V_O with added H near the a-HfO2/a-SiO2 interface, 5.5 Å into the amorphous SiO2 from interface 1
functional: HSE06
remark: one site in one model; the passivant doesn't stay bonded at the defect; its depth differs with its charge; not checked against measurements
binding energy (positive if bound) relative to interstitial H 4.0 Å into the amorphous SiO2, Fermi level at the CBM of amorphous HfO2: 0.15 eV